First-principles data

When Au3TaSe4 (P-43m) is calculated with r²SCAN+rVV10, the shear modulus is 16 GPa and the Young's modulus is 42 GPa.
When YSb3Si4As16Te12 (No. 1) is calculated with r2SCAN, the shear modulus is 8 GPa and the Young's modulus is 21 GPa.
We ran r2SCAN on NaTi9Ta4NS25 (No. 143) and found that its shear modulus is 17 GPa and its Young's modulus is 41 GPa.
When ThPdAuSi2 (No. 119) is calculated with r2SCAN, the shear modulus is 69 GPa and the Young's modulus is 179 GPa.
We ran r2SCAN on ZrIrSi (No. 62) and found that its shear modulus is 120 GPa and its Young's modulus is 304 GPa.
We ran r2SCAN on Zn2SiS4 (No. 121) and found that its shear modulus is 29 GPa and its Young's modulus is 73 GPa.
We ran r2SCAN on La15Pt44B16 (No. 75) and found that its shear modulus is 62 GPa and its Young's modulus is 165 GPa.
When Sc2Zr2C3 (C2/m) is calculated with r2SCAN, the shear modulus is 110 GPa and the Young's modulus is 264 GPa.
We ran r²SCAN+rVV10 on Cu2FeI4 (I-4) and found that its shear modulus is 12 GPa and its Young's modulus is 32 GPa.
We ran r2SCAN on ordered Hf0.5Ti0.5N (No. 166) and found that its shear modulus is 178 GPa and its Young's modulus is 439 GPa.
We ran r2SCAN on ordered Ge0.5Si0.5 (No. 187) and found that its shear modulus is 62 GPa and its Young's modulus is 150 GPa.
When Ba4ZrSe6 (R-3c) is calculated with r2SCAN, the shear modulus is 24 GPa and the Young's modulus is 60 GPa.
We ran r2SCAN on RaTaO3 (Pm-3m) and found that its shear modulus is 104 GPa and its Young's modulus is 265 GPa.
We ran r2SCAN on LiBe2BO4 (No. 62) and found that its shear modulus is 136 GPa and its Young's modulus is 332 GPa.
When manganese arsenide (No. 225) is calculated with r2SCAN, the shear modulus is 43 GPa.
When LiGa2Al3O8 (No. 212) is calculated with r2SCAN, the shear modulus is 117 GPa and the Young's modulus is 296 GPa.
When Pb4LaTe5 (I4/mmm) is calculated with r2SCAN, the shear modulus is 10 GPa and the Young's modulus is 28 GPa.
We ran r2SCAN on Sc3RhO6 (R-3) and found that its shear modulus is 73 GPa and its Young's modulus is 193 GPa.
We ran r²SCAN+U on Mg5VO6 (C2/m) and found that its shear modulus is 129 GPa and its Young's modulus is 309 GPa.
When Cu2NiAl (P4/mmm) is calculated with r2SCAN, the shear modulus is 60 GPa and the Young's modulus is 160 GPa.
When thallium gallium diselenide (No. 140) is calculated with r²SCAN+rVV10, the shear modulus is 18 GPa and the Young's modulus is 46 GPa.
We ran r2SCAN on ZnAlMoO4 (R3m) and found that its shear modulus is 91 GPa and its Young's modulus is 239 GPa.
We ran r²SCAN+rVV10 on CsCuTiSeS2 (No. 4) and found that its shear modulus is 13 GPa and its Young's modulus is 32 GPa.
When SrLaInSeS3 (No. 62) is calculated with r²SCAN+rVV10, the shear modulus is 31 GPa and the Young's modulus is 80 GPa.
We ran r2SCAN on LiRuTeO6 (No. 163) and found that its shear modulus is 35 GPa and its Young's modulus is 92 GPa.
We ran r2SCAN on Ca2GaPN4 (No. 82) and found that its shear modulus is 65 GPa and its Young's modulus is 168 GPa.
We ran r2SCAN on Mg6SnO8 (No. 225) and found that its shear modulus is 101 GPa and its Young's modulus is 244 GPa.
We ran r²SCAN+rVV10 on PdGaF7 (No. 63) and found that its shear modulus is 16 GPa and its Young's modulus is 41 GPa.
We ran r²SCAN+D4 on CdGe2I2Br4 (No. 164) and found that its shear modulus is 9 GPa and its Young's modulus is 23 GPa.
When Cs3TiF7 (No. 127) is calculated with r²SCAN+rVV10, the shear modulus is 12 GPa and the Young's modulus is 32 GPa.
We ran r²SCAN+rVV10 on InGa2AlO6 (Pna21) and found that its shear modulus is 55 GPa and its Young's modulus is 145 GPa.
We ran r2SCAN on WMoCo2B2 (Pmn21) and found that its shear modulus is 205 GPa and its Young's modulus is 513 GPa.